Simulation summary

At the DFT-r2SCAN level, an O vacancy with added H near the interface of amorphous Al2O3 on ZnO(11-20) (0.5 Å into the amorphous Al2O3 from interface 1) (remark: one site in one model; a lower structure may be missing; the passivant doesn't stay bonded at the defect; its depth differs with its charge; not checked against measurements) shows a binding energy with respect to free atomic hydrogen (positive if favorable) for a Fermi level at the ZnO valence band edge of 3.89 eV, an energy released on binding a free H atom with the Fermi level in the middle of the ZnO band gap of 3.27 eV and a H removal energy referenced to the free atom at EF = Ev + Eg of ZnO (positive if bound) of 2.65 eV. According to HISS, carbon substituting for oxygen together with added hydrogen near the amorphous Al2O3/amorphous InGaZnO4 interface (1.2 Å into the amorphous InGaZnO4 from interface 1) (remark: one site in one model; includes a wider rearrangement of the stack; not checked against measurements) has a binding energy Eb referenced to an isolated H atom, positive for a bound state, with the defect charge unchanged at +4 of 1.33 eV and a binding energy Eb referenced to an isolated H atom, positive for a bound state, with the defect charge unchanged at +3 of 3.48 eV. At the DFT-HSE06 level, C on Ga's site with added H near the interface of Al2O3 on GaN(0001) (1.3 Å into the GaN from interface 1, the Ga face, (0001), of GaN against Al2O3) (remark: one site in one model; not checked against measurements) shows a binding energy Eb referenced to an isolated H atom, positive for a bound state, with the defect charge unchanged at 0 of 4.02 eV, a binding energy Eb referenced to an isolated H atom, positive for a bound state, with the defect charge unchanged at -1 of 3.70 eV and a H removal energy referenced to the free atom at EF = Ev + Eg of GaN (positive if bound) of 4.02 eV. At the DFT-r2SCAN level, V_O–H complex near the a-HfO2/a-SiO2 interface (2.0 Å into the amorphous HfO2 from interface 1) (remark: one site in one model; the defect moves or rebonds away from this site; a lower structure may be missing; the passivant doesn't stay bonded at the defect; a nearby site is lower; a lower state of another sort isn't counted; includes a wider rearrangement of the stack; not checked against measurements) shows a dissociation energy for release of a free H atom, EF = E_VBM of a-HfO2 of 3.75 eV. At the DFT-r2SCAN level, a near-interface V_O–H defect in the o-Hf0.5Zr0.5O2(100)/a-SiO2 stack (3.0 Å into the orthorhombic Hf0.5Zr0.5O2 from interface 1) (remark: one site in one model; includes a wider rearrangement of the stack; not checked against measurements) shows a binding energy Eb referenced to an isolated H atom, positive for a bound state, with the defect charge unchanged at -1 of 2.89 eV and a binding energy (positive if bound) relative to a free H atom (Fermi level at the CBM of orthorhombic Hf0.5Zr0.5O2) of 2.76 eV. According to DFT-r2SCAN, an N vacancy with added H near the interface of Si3N4 on Si(001) (3.7 Å into the amorphous Si3N4 from interface 1) (remark: one site in one model; the passivant doesn't stay bonded at the defect; its depth differs with its charge; not checked against measurements) has a binding energy Eb referenced to an isolated H atom, positive for a bound state, with the defect charge unchanged at +1 of 2.32 eV. According to DFT-r2SCAN, a Si vacancy with added H near the interface of nitrided SiO2 on 4H-SiC(11-20) (2.2 Å into the 4H-SiC from interface 1) (remark: one site in one model; the defect moves or rebonds away from this site; includes a wider rearrangement of the stack; a broken-symmetry spin state; not checked against measurements) has a binding energy Eb referenced to an isolated H atom, positive for a bound state, with the defect charge unchanged at 0 of 3.71 eV. According to DFT-HSE06, N replacing O, with added H, close to the interface of the a-SiO2/a-InGaZnO4 heterostructure, model no. 2 (1.5 Å into the amorphous InGaZnO4 from interface 1) (remark: one site in one model; includes a wider rearrangement of the stack; a lower state of another sort isn't counted; an unsure charge correction; the passivant doesn't stay bonded at the defect; not checked against measurements) has a binding energy Eb referenced to an isolated H atom, positive for a bound state, with the defect charge unchanged at +5 of 3.55 eV.